Simulation summary

Compound & Symmetry & Method & Computed electronic band gap [eV] \\
\hline
orthorhombic YIn₂Ga₂N₅ & #44 & B1WC & 1.44 \\
monoclinic Sb₂SSeTe & #11 & HSEsol & 0.41 \\